Computed values

With the study of doping limits (r²SCAN+rVV10, against HSE06's band edges), we obtain for ullmannite-type BiIrS a p-type Fermi level limit above Ev of -0.68 eV, an n-type doping limit below the CBM of -0.09 eV and a higher of the two doping limits, each measured into the gap from its band edge of -0.09 eV.
With the study of doping limits (r²SCAN, against HSE06's band edges), we obtain for Mg2ThS4 (space group Pnma) a p-type Fermi level limit above Ev of 0.23 eV, an n-type doping limit below the CBM of -0.64 eV and a higher of the two doping limits, each measured into the gap from its band edge of 0.23 eV.
Calculations on Ge2SeS (space group R3m) with the study of doping limits (r²SCAN+rVV10, against HSE06's band edges) yield a p-type Fermi level limit above Ev of -0.56 eV and an n-type doping limit below the CBM of 0.55 eV.
Calculations on antiferrodistortive SrTiO3 with the study of doping limits (r²SCAN, against HSE06's band edges) yield a p-type Fermi level limit above Ev of 1.11 eV and an n-type doping limit below the CBM of -1.24 eV.